Calculated properties

| formula | symmetry | method | result |
|---|---|---|---|
| InGaAl2Sb4 | P-4m2 | PET-OMAD-S (machine-learned potential) | G_VRH 25.07 GPa; Hill-averaged Young's modulus 63.93 GPa; elastic constant C11 87.26 GPa; elastic constant C12 19.54 GPa; elastic constant C13 36.09 GPa; elastic constant C33 68.28 GPa |
| Ga6PAs2Sb3 | P3m1 | DFT-PBEsol | G_VRH 34.76 GPa; Hill-averaged Young's modulus 87.35 GPa; elastic constant C11 109.2 GPa; elastic constant C12 38.06 GPa; elastic constant C13 29.93 GPa; elastic constant C33 123.9 GPa |
| In3TiAl2Sb6 | Pmm2 | SevenNet-0 (machine-learned potential) | G_VRH 11.98 GPa; Hill-averaged Young's modulus 32.90 GPa; Poisson's ratio (Hill) 0.374; polycrystalline P-wave velocity 3.495 km/s; isotropic aggregate VS 1.569 km/s; Debye temperature from elastic wave velocities 163.5 K |
| K2YO6Br | Fm-3m | DFT-PBEsol | G_VRH 81.27 GPa; Hill-averaged Young's modulus 199.8 GPa; elastic constant C11 261.1 GPa; elastic constant C12 54.11 GPa; elastic constant C44 69.09 GPa; Poisson's ratio (Hill) 0.230 |